{"formula": "amorphous In-Ga oxide (In:Ga = 2:1)", "case": "Ga atom (bonded to 5 O; 3.02 Å from the defect) at an O vacancy holding two H (charge 0; as two H on metals; the missing O was bonded to 1 In and 2 Ga; nearest metals Ga at 1.9 Å, Ga at 2.0 Å, In at 2.5 Å, In at 3.1 Å and In at 3.3 Å)", "xc": "HSE06 on r2SCAN geometries", "remark": "such values missed their lab check; a learned potential made the glass; the sign means little, as η is near 1", "⁷¹Ga QCC (C_Q) [MHz]": 15.0}
{"formula": "amorphous In-Ga-Zn-O (In:Ga:Zn = 2:3:1)", "case": "Ga atom (bonded to 4 O at 1.83 to 1.88 Å) (the higher in coupling of 2 such), defect-free, quenched sample 5", "xc": "LAK on r2SCAN geometries", "remark": "such values missed their lab check; a learned potential made the glass", "⁷¹Ga QCC (C_Q) [MHz]": 11.6}
{"formula": "amorphous Ga-Zn oxide (Ga:Zn = 5:1)", "case": "Ga atom (bonded to 4 O; to 5 O without the defect; 3.69 Å from the defect) at an O vacancy with one H 3.9 Å away (charge -1; as H on metal; the missing O was bonded to 2 Ga and 2 Zn; the metals nearest to the vacant site are Ga at 1.4 Å, Ga at 1.7 Å, Ga at 2.1 Å, Ga at 3.0 Å and Ga at 3.6 Å)", "xc": "LAK on r2SCAN geometries", "remark": "such values missed their lab check; a learned potential made the glass; metals trap two of the electrons", "⁷¹Ga QCC (C_Q) [MHz]": -18.5}
{"formula": "amorphous gallium zinc oxide with an atomic Ga:Zn ratio of 2:1", "case": "Ga atom (bonded to 5 O; to 4 O without the defect; 3.35 Å from the defect) at interstitial H (charge -1; as H on metal; nearest metals Ga at 1.6 Å, Zn at 1.8 Å, Zn at 3.0 Å, Ga at 3.4 Å and Ga at 3.4 Å)", "xc": "LAK on r2SCAN geometries", "remark": "such values missed their lab check; a learned potential made the glass; usually not the lowest form at this charge", "⁷¹Ga QCC (C_Q) [MHz]": 12.0}
{"formula": "amorphous indium gallium oxide with an atomic In:Ga ratio of 1:1", "case": "Ga atom (bonded to 4 O at 1.83 to 1.91 Å), defect-free, quenched sample 5", "xc": "r2SCAN with semicore states", "remark": "such values missed their lab check; a learned potential made the glass", "⁷¹Ga QCC (C_Q) [MHz]": 16.9}
{"formula": "amorphous In-Ga-Zn-O (In:Ga:Zn = 5:1:6)", "case": "Ga atom (bonded to 4 O at 1.81 to 1.88 Å), defect-free, quenched sample 6", "xc": "r2SCAN with semicore states", "remark": "such values missed their lab check; a learned potential made the glass", "⁷¹Ga QCC (C_Q) [MHz]": 11.3}
{"formula": "amorphous In-Ga-Zn-O (In:Ga:Zn = 3:2:1)", "case": "Ga atom (bonded to 5 O; 3.38 Å from the defect) at an O vacancy (charge +2; the missing O was bonded to 3 In and 1 Zn; nearest metals In at 2.3 Å, In at 2.3 Å, Zn at 2.5 Å, In at 2.5 Å and Ga at 3.4 Å)", "xc": "LAK on r2SCAN geometries", "remark": "such values missed their lab check; a learned potential made the glass; includes a lasting rearrangement of the glass", "⁷¹Ga QCC (C_Q) [MHz]": -12.8}
{"formula": "amorphous In-Ga-Zn-O (In:Ga:Zn = 1:3:2)", "case": "Ga atom (bonded to 5 O; 3.31 Å from the defect) at interstitial H (charge +1; as a hydroxyl; nearest metals Ga at 2.4 Å, Ga at 2.5 Å, Ga at 2.5 Å, Zn at 2.6 Å and In at 3.1 Å)", "xc": "r²SCAN", "remark": "such values missed their lab check; a learned potential made the glass", "⁷¹Ga QCC (C_Q) [MHz]": 9.5, "asymmetry ηQ of the quadrupole coupling tensor": 0.64}
{"formula": "amorphous indium gallium oxide with an atomic In:Ga ratio of 1:2", "case": "Ga atom (bonded to 5 O; 2.58 Å from the defect) at interstitial H (charge -1; as a hydroxyl; nearest metals Ga at 2.4 Å, Ga at 2.6 Å, In at 2.6 Å, Ga at 2.7 Å and In at 3.0 Å)", "xc": "LAK on r2SCAN geometries", "remark": "such values missed their lab check; a learned potential made the glass; metals trap two of the electrons, and in HSE06 such forms are almost never as stable as charge +1", "⁷¹Ga QCC (C_Q) [MHz]": 24.4}
{"formula": "amorphous indium gallium oxide with an atomic In:Ga ratio of 1:5", "case": "Ga atom (bonded to 4 O at 1.85 to 1.93 Å), defect-free, quenched sample 5", "xc": "r2SCAN with semicore states", "remark": "such values missed their lab check; a learned potential made the glass", "⁷¹Ga QCC (C_Q) [MHz]": 40.9}
{"formula": "amorphous In-Ga-Zn-O (In:Ga:Zn = 1:4:1)", "case": "Ga atom (bonded to 5 O; 2.57 Å from the defect) at an O vacancy (charge 0; the missing O was bonded to 1 In, 1 Ga and 1 Zn; nearest metals In at 2.3 Å, Zn at 2.3 Å, Ga at 2.6 Å, Ga at 2.6 Å and Zn at 3.2 Å)", "xc": "HSE06 on r2SCAN geometries", "remark": "such values missed their lab check; a learned potential made the glass; it may ionize in a larger cell; includes a lasting rearrangement of the glass", "⁷¹Ga QCC (C_Q) [MHz]": -24.5}
{"formula": "amorphous In-Ga-Zn-O (In:Ga:Zn = 1:3:6)", "case": "Ga atom (bonded to 4 O at 1.81 to 1.94 Å), defect-free, quenched sample 6", "xc": "LAK on r2SCAN geometries", "remark": "such values missed their lab check; a learned potential made the glass", "⁷¹Ga QCC (C_Q) [MHz]": 18.7}